Computed values

compound & space group & method & volumetric mass density [g/cm3] & mean NN distance [angstrom] & length of lattice vector a [angstrom] & unit-cell parameter c [angstrom] & mean bond length between the Hg site and its 4 nearest neighbours [angstrom] \\
\hline
Hg$_{3}$Cd$_{3}$SeTe$_{5}$ & P3m1 & DFT-r2SCAN & 6.661 & 2.797 & 4.595 & 22.58 & 2.818 \\